Computed values

NiCuTe (space group F-43m) (-3% biaxial strain in the (001) plane) was studied in rMS-RPBEl, where its volume equals 16.1 Å³ per atom.